## CoNi$_{4}$Si$_{10}$ (cobalt nickel silicide) in I4/mmm, No. 139, -2% biaxial strain in the (001) plane
DFT (LDA) results
mean density of states in a window of roughly ±0.4 eV centred on E$_{F}$: 0.245 states/eV per atom

## intermetallic Mg$_{10}$TlGa in C2, No. 5, -4.5% biaxial strain in the (001) plane
PBE+D3 results
mean density of states in a window of roughly ±0.4 eV centred on E$_{F}$: 0.387 states/eV per atom